Computed values

NaLi3H4 (Pm-3m) by PBE → mean electronic relative permittivity 3.803
Mg2CdC3N6 (C2/m) by PBEsol → mean electronic relative permittivity 3.825, long-wavelength refractive index (mean over directions) 1.956
HfGeZrTiO8 (I-4) by PBEsol → mean electronic relative permittivity 5.432, long-wavelength refractive index (mean over directions) 2.331, birefringence (extraordinary less ordinary index) -0.135
rock-salt lithium fluoride by r2SCAN → mean electronic relative permittivity 1.993, long-wavelength refractive index (mean over directions) 1.412, birefringence (extraordinary less ordinary index) 0.000 [lab value: electronic permittivity 1.92 (rock salt), refractive index 1.3943 (single crystal, at 589 nm)]
I-gold monobromide by PBE+D3(BJ) → mean electronic relative permittivity 5.643, long-wavelength refractive index (mean over directions) 2.376
ordered PbGe0.5Si1.5C3 (P31m) by PBEsol → mean electronic relative permittivity 9.468, long-wavelength refractive index (mean over directions) 3.077
AgAuF4 (I4/mcm) by PBEsol (remark: doubtful) → mean electronic relative permittivity 5.197, long-wavelength refractive index (mean over directions) 2.280
ordered Hf0.25Zr0.25Ti0.5O2 (C222) by PBE → mean electronic relative permittivity 5.489
Th4O4Se3S (I4mm) by PBEsol (remark: doubtful) → mean electronic relative permittivity 8.359, long-wavelength refractive index (mean over directions) 2.891
defect chalcopyrite ZnGa2Se4 (I-4) by r2SCAN → mean electronic relative permittivity 6.748, long-wavelength refractive index (mean over directions) 2.598
In3Al2GaN6 (P31m) by PBEsol (remark: doubtful) → mean electronic relative permittivity 6.722, long-wavelength refractive index (mean over directions) 2.593
BeBr2 (Ibam) by PBE+D3(BJ) → mean electronic relative permittivity 3.102, long-wavelength refractive index (mean over directions) 1.761
Na4SeSO8 (F222) by PBEsol → mean electronic relative permittivity 2.394, long-wavelength refractive index (mean over directions) 1.547
CsPbBr2Cl (P4/mmm) by LDA (remark: doubtful) → mean electronic relative permittivity 4.278, long-wavelength refractive index (mean over directions) 2.068
defect chalcopyrite cadmium gallium selenide by PBE → mean electronic relative permittivity 7.450, long-wavelength refractive index (mean over directions) 2.729 [lab value: electronic permittivity 6.7 (in the basal plane)]
LaY3Al4O12 (Im-3m) by PBE → mean electronic relative permittivity 4.696
ordered MgSn0.5Si0.5N2 (P21) by r2SCAN → mean electronic relative permittivity 4.774, long-wavelength refractive index (mean over directions) 2.185
ordered SnSi0.5Ge1.5N4 (Pm) by r2SCAN → mean electronic relative permittivity 5.195, long-wavelength refractive index (mean over directions) 2.279
TlAgAl2F8 (I4/mmm) by AM05 → mean electronic relative permittivity 2.688, long-wavelength refractive index (mean over directions) 1.640
YScAl2O6 (R32) by PBE → mean electronic relative permittivity 4.445, long-wavelength refractive index (mean over directions) 2.108, birefringence (extraordinary less ordinary index) -0.060
AlInO3 (R3c) by PBE → mean electronic relative permittivity 4.230, long-wavelength refractive index (mean over directions) 2.057, birefringence (extraordinary less ordinary index) -0.066
ordered BaI1.75Cl0.25 (Pm) by r2SCAN → mean electronic relative permittivity 3.896, long-wavelength refractive index (mean over directions) 1.974
ordered Zr0.5Ti0.5O2 (I-4m2) by PBE → mean electronic relative permittivity 5.591, long-wavelength refractive index (mean over directions) 2.365, birefringence (extraordinary less ordinary index) -0.154 [lab value: Zr0.5Ti0.5O2 (Pbcn): refractive index 2.2 (film, at 500 nm)]
Ti2SiO6 (C2) by PBEsol → mean electronic relative permittivity 3.208, long-wavelength refractive index (mean over directions) 1.791